Computed values

crystal	system	method	remark	result
the aqueous cleavage of the Ti-O bond of Ti(OH)3-OTi(OH)3 (a cluster model of TiO2) by HF	3 further explicit waters, etchant at 1 mol/L, a path on which the metal first binds the new group	PBE0-D3(BJ)/SMD//B3LYP-D4	this method missed its lab check; in ωB97M-V/SMD it lies below a neighboring minimum, so is no barrier from that side; includes the metal's uptake of water; the metal may hold too few waters; forms with a further bridge, which can be much lower, were left out	Gibbs free energy difference ΔG at 25 °C of transition state 1 (Ti-F formation accompanied by H transfer) with respect to the sum of the isolated reactants 13.8 kJ/mol
wet-chemical oxidation of the Ga-As bond in GaAs (Ga(OH)₂(H₂O)-AsH₂ cluster) by aqueous H₂O₂ containing H₃O⁺	multi-step oxidation pathway, 3 extra explicit waters, 1 mol L⁻¹ pre-associated etchant	ωB97M-V/C-PCM//B3LYP-D4	this method missed its lab check; probably too high, as this functional overestimates saddles with a long O-O bond; includes the metal's uptake of water; the metal may hold too few waters	Gibbs energy of the first transition state relative to the separated reactants (As-O forms, O-O breaks and H transfer, 25 °C) 89.3 kJ/mol
cleavage of the Ge–Ge bond in Ge(GeH₃)F₂-GeH₃ (Ge cluster model) by HF in aqueous solution	explicit solvation by 3 extra waters, 1 molar etchant, direct channel, not via an adduct	ωB97M-V/C-PCM//B3LYP-D4	this method missed its lab check; the vibrations don't confirm a saddle	Gibbs energy of the first transition state relative to the separated reactants (Ge-F forms, Ge-Ge breaks and 2 H transfers, 25 °C) 155.3 kJ/mol
the aqueous oxidation of the Si-Ge bond of SiH2(OH)-GeH3 (a cluster model of SiGe) by H2O2	3 further explicit waters, etchant at 1 mol/L, multistep oxidation	LC-ωPBE-D3(BJ)/SMD//B3LYP-D4	this method missed its lab check; in ωB97M-V/SMD it lies below a neighboring minimum, so is no barrier from that side	G(TS1) − ΣG(isolated reactants) at 25 °C (Si–O bond formation and 2 H transfers) 74.8 kJ/mol; Gibbs free energy of TS2 (2 H transfers) relative to the separated reactants at 25 °C 76.0 kJ/mol
aqueous cleavage of the Si-N bond of Si(SiH3)(NH2)2-NHSiH3 (a cluster model of silicon-rich nitride) by HF with H3O⁺	associative reaction path, 1 M etchant as a preformed complex, 3 added explicit waters	LC-ωPBE-D3(BJ)/SMD//B3LYP-D4	this method missed its lab check; in ωB97M-V/SMD it lies below a neighboring minimum, so is no barrier from that side	Gibbs free energy of the first transition state (Si-F bond formation) relative to the separated reactants at 25 °C -19.9 kJ/mol; TS3 free energy referenced to the free reactants (H transfer, 25 °C) -70.9 kJ/mol
reaction [B(OH)F₂–F]⁻(aq) + H2O (B–F bond scission)	3 further explicit waters, in pure water, dissociative path	DLPNO-CCSD(T)/CBS//B3LYP-D4 plus ωB97M-V/SMD solvation	this method missed its lab check; no saddle was found, so a constrained structure stands in for it	Gibbs energy of the first transition state relative to the separated reactants (B-F breaks, 25 °C) 95.0 kJ/mol
oxidation of the Ge–Si bond in the SiGe cluster model Ge(SiH₃)F₂-SiH₃ by HO₂⁻ in water	extra explicit H2O: 3, etchant: 1 mol/L, reaction type: multistep oxidation	ωB97M-V/SMD//B3LYP-D4	this method missed its lab check; no saddle was found, so a constrained structure stands in for it	Gibbs free energy of the first transition state (Ge-O bond formation) relative to the separated reactants at 25 °C 18.5 kJ/mol
Si–O bond cleavage in SiF₃-OSi(OSiH₃)₃ (a cluster model of SiO₂) by HF₂⁻ in aqueous solution	plus 3 explicit H2O, etchant conc. 1 M, proceeding associatively	ωB97M-V/C-PCM//B3LYP-D4	this method missed its lab check; no saddle was found, so a constrained structure stands in for it	Gibbs free energy of the first transition state (Si-F bond formation) relative to the separated reactants at 25 °C 32.1 kJ/mol; G_rel of the 4th TS (Si–O bond-breaking step, 25 °C, separated reactants as reference) -18.2 kJ/mol
aqueous silicon–silicon bond oxidation in the SiH₂(OH)–SiH₂F cluster model of Si with peracetic acid as the oxidizer	extra explicit H2O: 3, etchant: 1 mol/L, reaction type: multistep oxidation	ωB97M-V/C-PCM//B3LYP-D4	this method missed its lab check; in ωB97M-V/SMD it lies below a neighboring minimum, so is no barrier from that side	Gibbs free energy difference ΔG at 25 °C of transition state 1 (Si-O formation accompanied by H transfer) with respect to the sum of the isolated reactants 31.3 kJ/mol
aqueous cleavage of the Ge-Ge bond of Ge(GeH3)(OH)2-GeH3 (a cluster model of germanium) by water (helped by ethylenediamine)	plus 3 explicit H2O, etchant conc. 1 M, proceeding associatively	r²SCAN-D4/SMD//B3LYP-D4	this method missed its lab check; in ωB97M-V/SMD it lies below a neighboring minimum, so is no barrier from that side	Gibbs free energy difference ΔG at 25 °C of transition state 1 (Ge-O formation accompanied by H transfer) with respect to the sum of the isolated reactants 39.9 kJ/mol
H₂SO₄-mediated Si–N bond cleavage in the Si(OH)₃-NH₂ cluster model of SiN_x in water	associative reaction path, 1 M etchant as a preformed complex, 3 added explicit waters	r²SCAN-D4/SMD//B3LYP-D4	this method missed its lab check; in ωB97M-V/SMD it lies below a neighboring minimum, so is no barrier from that side	Gibbs free energy difference ΔG at 25 °C of transition state 1 (Si-O formation accompanied by H transfer) with respect to the sum of the isolated reactants -23.4 kJ/mol
hydrolytic cleavage of the germanium–oxygen bond of the GeO₂ model compound Ge(OH)₃-OGe(OH)₃ by H₃O⁺ in aqueous acid	plus 3 explicit H2O, etchant conc. 1 M, proceeding associatively	r²SCAN-D4/SMD//B3LYP-D4	this method missed its lab check; in ωB97M-V/SMD it lies below a neighboring minimum, so is no barrier from that side; probably too high, as the hydronium must stay beside the bond	Gibbs free energy of the first transition state (Ge-O bond formation) relative to the separated reactants at 25 °C 29.6 kJ/mol; Gibbs free energy change from the isolated reactants to the second transition state (hydrogen transfer) at 25 °C 35.2 kJ/mol